We ran PBE+U on Fe3SO6 [R3] and found that its net moment is 0.40 μB per atom. In experiments on unstrained CoFe (phase not stated), the saturation moment per atom is 2.4 μB (293 K). We ran PBEsol on CoFe [Cmmm] (uniaxially strained by +2.25% along [001], zero transverse strain) and found that its net moment is 2.18 μB per atom.